DFT results

At the r²SCAN+rVV10 level, the reaction MoCl5 → MoCl4* + Cl* on hydroxylated m-HfO2(-111) (2.3 terminal OH/nm², 2.3 bridging OH/nm²) (1.31 nm² cell) (remark: this method missed its lab check on barriers; a higher saddle may lie on the way; an unconfirmed saddle; includes a rearrangement of the surface; other bonds change too; the saddle covers only part of the step; the saddle may be that of another motion) shows an activation barrier (from the adsorbed state) of 0.25 eV. According to transition-state theory on rev-vdW-DF2//r²SCAN+rVV10, the reaction [C2F3O2]* + Mo(CO)6 → [C2F3O2]Mo(CO)5* + CO at a full inhibitor layer of CF3COOH (bound by CF3COOH → C2O2F3* + ½ H2; 5.6 per nm²) on clean TiN(100) (1.78 nm² cell, gas at 10 Pa) (remark: not checked against measurements; from a constrained structure, not a true saddle; the final products' energy is unknown; with estimated vibrations) has a log10 of the net rate per site in s⁻¹, ignoring competing reactions (150 °C) of -85.5, a log10 of the net rate per site in s⁻¹, ignoring competing reactions (250 °C) of -69.6 and a log10 of the net rate per site in s⁻¹, ignoring competing reactions (350 °C) of -58.7. According to transition-state theory on rev-vdW-DF2//r²SCAN+rVV10, the reaction [C8H17O3P]H* + Hf(NMe2)4 → [C8H17O3P]Hf(NMe2)3* + HNMe2 (Hf(NMe2)4 = tetrakis(dimethylamido)hafnium) at a full inhibitor layer of octylphosphonic acid (bound by OctPO3H2 → PC8H18O3* + ½ H2; 5.4 per nm²), less one molecule per cell, on Cu(111) (clean surface) (1.48 nm² cell, gas at 10 Pa) (remark: not checked against measurements; from a constrained structure, not a true saddle; the reference layer relaxed to a lower form; with estimated vibrations) has a Arrhenius activation energy of the reaction from the adsorbed state (250 °C) of 4.64 eV, a log10 of the rate constant of the reaction from the adsorbed state in s⁻¹ (250 °C) of -34.8 and a log10 of the reaction probability per collision (250 °C) of -50.8. According to transition-state theory on rev-vdW-DF2//r²SCAN+rVV10, the reaction [C2H3O2]* + MoO2(acac)2 → acac* + [C2H3O2]MoO2(acac)* (MoO2(acac)2 = bis(acetylacetonato)dioxomolybdenum) at a full inhibitor layer of acetic acid (bound by AcOH → C2H3O2* + ½ H2; 7.4 per nm²), less one molecule per cell, on bare W(110) (1.48 nm² cell, gas at 10 Pa) (remark: not checked against measurements; from a constrained structure, not a true saddle; its electronic state is in doubt; with estimated vibrations) has a log10 of the rate constant of the reaction from the adsorbed state in s⁻¹ (250 °C) of -54.5. According to transition-state theory on r²SCAN+rVV10, the reaction MoCl5 → MoCl4(Cl)* + Cl* (in which the surface's Si-Cl bond parts, with what it took from the surface in brackets) on α-cristobalite SiO2(101) with 4.9 Cl per nm² (1.63 nm² cell, gas at 10 Pa) (remark: this method missed its lab check on sticking probabilities; the product can fall back, so it assumes a further step that takes 1 s) has a log10 of the net rate per site in s⁻¹, ignoring competing reactions (150 °C) of -14.2, a log10 of the net rate per site in s⁻¹, ignoring competing reactions (250 °C) of -11.8, a log10 of the net rate per site in s⁻¹, ignoring competing reactions (350 °C) of -10.6 and a log10 of the net rate per site in s⁻¹, ignoring competing reactions (450 °C) of -10.7. At the transition-state theory on rev-vdW-DF2//r²SCAN+rVV10 level, the reaction Ru(tmm)(CO)3 → Ru(tmm)(CO)2* + CO* (Ru(tmm)(CO)3 = tricarbonyl(trimethylenemethane)ruthenium) at a full inhibitor layer of imidazole (bound by imidazole → C3H3N2* + ½ H2; 4.4 per nm²), less one molecule per cell, on Ru(0001) (clean surface) (1.57 nm² cell, gas at 10 Pa) (remark: not checked against measurements; from a constrained structure, not a true saddle; the inhibitors move aside, over an unknown barrier; the product can fall back, so it assumes a further step that takes 1 s; the top may be a constrained point on the way into the layer; with estimated vibrations) shows a log10 of the net rate per site in s⁻¹, ignoring competing reactions (150 °C) of -11.1, a log10 of the net rate per site in s⁻¹, ignoring competing reactions (250 °C) of -11.7 and a log10 of the net rate per site in s⁻¹, ignoring competing reactions (350 °C) of -12.1.